Within rev-vdW-DF2, AlI₃ on Al-terminated Al₃Ta(110) with 17.2 preadsorbed Al atoms per nm² (simulation cell of 1.4 nm² in the surface plane) is found to have a shortest Al_ads–Al_surf distance of 2.79 Å, a shortest I-Al distance (adsorbate I, surface Al) of 3.03 Å and a longest Al–I bond in the adsorbed species of 2.66 Å.
AlCl3 adsorbed on Al-terminated γ-TiAl(110) precovered with 8.8 CH3 per nm² (1.37 nm² cell) was studied in rev-vdW-DF2 (remark: the surface itself rearranges; the layer rearranges into a lower form than its reference; the layer has a lower arrangement that the search missed; the search may have missed a lower arrangement of the layer; may include a further rebuilding of the surface; the layer is metastable), where its shortest Al_ads–Al_surf distance equals 2.75 Å, its shortest Al-Ti distance (adsorbate Al, surface Ti) equals 2.77 Å, its shortest Cl-Al distance (adsorbate Cl, surface Al) equals 2.32 Å and its longest Al–Cl bond in the adsorbed species equals 2.40 Å.
AlI3 adsorbed on Al-terminated θ-CuAl2(001) precovered with 2.2 dmap per nm² (1.83 nm² cell, dmap: 1-dimethylamino-2-propoxide) was studied in rev-vdW-DF2 (remark: the surface itself rearranges), where its shortest Al_ads–Al_surf distance equals 2.54 Å, its shortest I-Al distance (adsorbate I, surface Al) equals 2.97 Å and its longest Al–I bond in the adsorbed species equals 2.73 Å.